Crystal & Case & Functional & Remark & Result \\
\hline
free-standing (111) slab of polar orthorhombic (Pca21) HfO$_{2}$ with 8 cation layers & c as the polar axis, unpassivated & r2SCAN+rVV10 & not checked against measurements & mean bond length of O bound to 2 cations (at the polarization's negative face) 1.98 Å; mean Bader charge of O bound to 2 cations (at the polarization's negative face) -1.25 e; mean bond length of O bound to 3 cations (at the polarization's negative face) 2.13 Å; mean Bader charge of O bound to 3 cations (at the polarization's negative face) -1.33 e; mean bond length of O bound to 4 cations (at the polarization's negative face) 2.19 Å; mean Bader charge of O bound to 4 cations (at the polarization's negative face) -1.33 e \\
T-phase (P42/nmc) ZrO$_{2}$ (110) film with 7 layers of metal ions and vacuum on both sides & clean slab, indexed to a 3.6 × 3.6 × 5.2 Å bulk cell & r2SCAN+rVV10 & not checked against measurements; it may have no barrier to the lower form; only metastable & mean bond length of O bound to 2 cations (at the surface) 2.05 Å; mean Bader charge of O bound to 2 cations (at the surface) -1.27 e; mean bond length of O bound to 4 cations (at the surface) 2.26 Å; mean Bader charge of O bound to 4 cations (at the surface) -1.35 e \\
Pbcn Hf$_{0.5}$Zr$_{0.5}$O$_{2}$ (111) slab in vacuum (5 cation layers) & 2 H$_{2}$O adsorbed on each side of the slab per 48 Å² cell, Hf and Zr on alternating planes, indexed to a 4.9 × 5.7 × 5.2 Å bulk cell & r2SCAN+rVV10 & not checked against measurements; sensitive to the arrangement of H & mean bond length of O bound to 2 cations (at the face with the higher vacuum level) 2.00 Å; mean Bader charge of O bound to 2 cations (at the face with the higher vacuum level) -1.29 e; mean bond length of O bound to 3 cations (at the face with the higher vacuum level) 2.12 Å; mean Bader charge of O bound to 3 cations (at the face with the higher vacuum level) -1.35 e; mean bond length of OH bound to 1 cation (at the face with the higher vacuum level) 2.02 Å; mean Bader charge of OH bound to 1 cation (at the face with the higher vacuum level) -0.67 e \\